DFT results

| Crystal | Case | Functional | Surface energy γ [J/m2] |
|---|---|---|---|
| FeSi-type RhSn (001) | 5.1 Å film | PET-OMat-S (machine-learned potential) | 0.92 |